Computed values

PBE+D3(BJ) gives a sheet of BiSbSeTe2 (two layers, turned 180°, Te over Se) (remark: doubtful) an electron affinity (EA) of 4.34 eV.

HSE predicts that a sheet of Cr2S2Se has a calculated energy gap of 0.00 eV.

PET-OMAD-S+D3(BJ) (machine-learned potential) gives AlGaIn4N6 [Pm] ((1+1) SL) a G_VRH of 59.22 GPa and a Young's modulus (Voigt–Reuss–Hill average) of 157.3 GPa.

GGA-PBEsol predicts that Cd2MgTe4Zn [Pmm2] ((2+2) SL) has a harmonic mean of the directional hole effective masses of 0.207 m_0.

PET-OMat-S (machine-learned potential) gives Cs2Ta2Se3S3 [P3m1] (2 + 2 superlattice) a cell volume per atom of 31.5 Å3/atom.

GGA-PBEsol gives LaYBr6 [P-6] a harmonic mean of the directional hole effective masses of 0.822 m_0.

SCAN gives dhcp Pd (remark: doubtful) a DOS within ~0.4 eV of E_F of 1.653 states/eV per atom.

r²SCAN gives AsIn2P [P-4m2] a Debye temperature derived from elastic moduli of 273.6 K.

GGA-PBE predicts that In2AlGaN2As2 [Pmm2] (2 + 2 superlattice) has a cell volume per atom of 19.1 Å3/atom.

WC gives NbSb4Ta [P2/m] ((1+1) SL) a calculated energy gap of 0.00 eV.

r²SCAN predicts that an atomically thin sheet of InSe (bilayer, one layer rotated by 180°, Se directly above In) has an ionization energy of 5.94 eV.

EAM (force field) gives Co2CuNiPt2 [Pmn2_1] ((2+2) SL) a G_VRH of 54.32 GPa and a Young's modulus (Voigt–Reuss–Hill average) of 149.2 GPa.

BLYP gives Br3Ca2Cl3Cs2 [P-6m2] ((1+1) SL) an electron effective mass m* of 0.61 m_0.

SCAN gives GaIn3S2SeTe [P3m1] ((1+1) SL) an electron effective mass m* of 0.15 m_0.

GGA-PBEsol gives CoCu2Pt2RuTi2 [Pmmm] ((1+1) SL) a formation energy from the elements of -0.50 eV atom⁻¹.

DFT-LDA gives AlAsGaSb [Pm] ((1+1) SL) a cell volume per atom of 25.3 Å3/atom.

PET-OMat-S (machine-learned potential) gives Si2TiZr [P2_1/m] ((2+2) SL) a K_0 of 141 GPa.

GGA-PBEsol predicts that CrV [Pm-3m] ((1+1) SL) has a density ρ of 7.180 g cm⁻³, a ⟨d_NN⟩ of 2.491 Å, an a-axis length of 2.877 Å, an average bond length from V to its 8 closest atoms of 2.491 Å and an average bond length from Cr to its 8 closest atoms of 2.491 Å.

LAK gives InZr [Pnma] a calculated energy gap of 0.00 eV.

GGA-PBE predicts that CdSSeZn [P-4m2] ((4+4) SL) has an electron effective mass m* of 0.10 m_0.

GGA-PBE gives Hf2HgO6Zn [R-3] ((2+2) SL) a cell volume per atom of 12.5 Å3/atom.

GGA-PBEsol gives N2PbTi [Ima2] (remark: doubtful: the k-points may have missed a band edge, or a crossing of bands) an electron effective mass m* of 0.45 m_0.

r²SCAN+rVV10 gives CaClNSr [R3m] a formation energy from the elements of -1.81 eV atom⁻¹.

GGA-PBE gives C2CdSe2Ti2Zn [Pmm2] ((1+1) SL) a density ρ of 5.011 g cm⁻³, a ⟨d_NN⟩ of 2.163 Å, an a-axis length of 3.535 Å, a b lattice parameter of 7.675 Å, a c-axis length of 5.563 Å and an average bond length from Cd to its 2 closest atoms of 2.262 Å.